Simulation summary

With vdW-DF2, we obtain for CrLi2OF5 (Cm, monoclinic) (in the Li2MoOF5 lattice) a largest atomic spin magnetic moment of 1.041 μ_B.
With DFT-LDA, we obtain for VCl2 (C2/m, monoclinic) a largest atomic spin magnetic moment of 2.353 μ_B.
With DFT (PBEsol), we obtain for FeBaSeO6 (P312, trigonal) (in the BaFeTeO6 lattice) (remark: doubtful) a largest atomic spin magnetic moment of 1.683 μ_B.
Calculations on UNa3O4 (I4/mmm, tetragonal) with DFT (r2SCAN) yield a largest atomic spin magnetic moment of 0.817 μ_B.
With DFT (r2SCAN), we obtain for TlMoOCl4 (C2, monoclinic) (+0.75% (100) biaxial strain) a largest atomic spin magnetic moment of 0.467 μ_B.
Calculations on NiCN2 (R-3m, rhombohedral) (-4.5% (0001) biaxial strain, out-of-plane dimension fixed) with r2SCAN+rVV10 yield a largest atomic spin magnetic moment of 1.439 μ_B, an E(ε) − E(0) of 34.76 meV per atom and a mean in-plane normal stress in the tension-positive convention of -14.04 GPa.
With PBEsol+U+SOC, we obtain for ZrNiF6 (R-3, rhombohedral) a largest atomic spin magnetic moment of 1.890 μ_B and a maximum on-site orbital magnetic moment (absolute value) of 0.208 μ_B.
Calculations on Zr2VSe2S4 (C2/m, monoclinic) with HSE06+D3(BJ) (remark: doubtful: the cell isn't fully relaxed) yield a largest atomic spin magnetic moment of 1.043 μ_B.
With DFT (r2SCAN), we obtain for MnFrCl3 (P6_3/mmc, hexagonal) (remark: not the ground state) a largest atomic spin magnetic moment of 4.559 μ_B.
With DFT (r2SCAN), we obtain for hexagonal FeInO3 (external pressure of 6 GPa) (remark: not the ground state) a largest atomic spin magnetic moment of 3.983 μ_B.
Calculations on Co2BaF6 (P-31m, trigonal) (+2.4% uniaxial deformation along [11-20]) with LDA+U yield a largest atomic spin magnetic moment of 2.714 μ_B.
Calculations on Al2Er (P6/mmm, hexagonal) with DFT (PBEsol) yield a largest atomic spin magnetic moment of 2.492 μ_B. Experimentally, Al2Er (Fd-3m) has an ordered moment of 8.8 μB (for Er, neutron diffraction).